First-principles data

GGA-PBEsol gives polar orthorhombic (Pca21) HfO2 with Tm on 6.25% of the cation sites and compensating vacancies on 1.56% of the O sites (stress-free, one quasi-random Hf30Tm2O63 cell) (remark: not checked against measurements) a K_VRH of 214 GPa and a Hill-averaged shear modulus of 104 GPa. GGA-PBEsol predicts that Y,P-codoped polar orthorhombic HfO2 (Pca2₁) with 3.12% Y and 3.12% P on the cation sites (stress-free, one quasi-random Hf30YPO64 cell) (remark: not checked against measurements) has a K_VRH of 202 GPa and a Hill-averaged shear modulus of 100 GPa. r²SCAN+rVV10 predicts that t-HfO2 (space group P42/nmc) with 6.25% of the anion sites occupied by S (stress-free, Hf32O60S4 cell) (remark: not checked against measurements; the tetragonal cell is distorted, and is tetragonal only on average) has a K_VRH of 187 GPa and a Hill-averaged shear modulus of 64 GPa. DFT-LDA gives Gd–Si co-doped polar o-phase Hf0.5Zr0.5O2 (Pca2_1) with Gd on 6.25% and Si on 3.12% of cation sites, compensated by vacancies on 1.56% of O sites (stress-free, one quasi-random Zr15Hf14Gd2SiO63 cell) (remark: not checked against measurements) a K_VRH of 216 GPa and a Hill-averaged shear modulus of 94 GPa. GGA-PBEsol predicts that polar orthorhombic (Pca21) Hf0.5Zr0.5O2 with K on 6.25% of the cation sites and compensating vacancies on 4.69% of the O sites (stress-free, one quasi-random Hf15Zr15K2O61 cell) (remark: not checked against measurements; a more distorted form of the stress-free polar phase is lower) has a K_VRH of 185 GPa and a Hill-averaged shear modulus of 90 GPa. r²SCAN predicts that polar orthorhombic (Pca21) HfO2 with Tb on 18.8% of the cation sites and compensating vacancies on 4.69% of the O sites (stress-free, one quasi-random Hf26Tb6O61 cell) (remark: not checked against measurements; the polar phase is strongly distorted) has a K_VRH of 210 GPa and a Hill-averaged shear modulus of 89 GPa. HSE gives polar orthorhombic (Pca21) Hf0.5Zr0.5O2 with C on 3.12% of the anion sites and compensating vacancies on 3.12% of the O sites (stress-free, one quasi-random Hf16Zr16C2O60 cell) (remark: not checked against measurements) a K_VRH of 215 GPa and a Hill-averaged shear modulus of 102 GPa. DFT-LDA predicts that Al–Ti co-doped polar o-phase Hf0.5Zr0.5O2 (Pca2_1) with Al on 6.25% and Ti on 3.12% of cation sites, compensated by vacancies on 1.56% of O sites (stress-free, one quasi-random Zr15Hf14Al2TiO63 cell) (remark: not checked against measurements; uncertain, as one strain is very soft) has a K_VRH of 220 GPa and a Hill-averaged shear modulus of 97 GPa. HSE gives Ba,Ta-codoped polar orthorhombic ZrO2 (Pca2₁) with 6.25% Ba and 12.5% Ta on the cation sites (stress-free, one quasi-random Zr26Ta4Ba2O64 cell) (remark: not checked against measurements) a K_VRH of 120 GPa and a Hill-averaged shear modulus of 84 GPa. r²SCAN predicts that Si,Ce-codoped polar orthorhombic ZrO2 (Pca2₁) with 3.12% Si and 3.12% Ce on the cation sites (stress-free, one quasi-random Zr30SiCeO64 cell) (remark: not checked against measurements; uncertain, as one strain is very soft) has a K_VRH of 187 GPa and a Hill-averaged shear modulus of 91 GPa. r²SCAN+rVV10 predicts that Pca2₁ HfO2 with 6.25% Sc on cation sites and 3.12% H on anion sites (stress-free, one quasi-random Hf30Sc2O62H2 cell) (remark: not checked against measurements) has a K_VRH of 223 GPa and a Hill-averaged shear modulus of 116 GPa. r²SCAN+rVV10 gives Hf0.25Zr0.75O2 in the tetragonal P42/nmc structure with La replacing 12.5% of the cations, charge-balanced by vacancies on 3.12% of the O sites (stress-free, one quasi-random Zr21Hf7La4O62 cell) (remark: not checked against measurements; the tetragonal cell is distorted, and is tetragonal only on average) a K_VRH of 203 GPa and a Hill-averaged shear modulus of 65 GPa.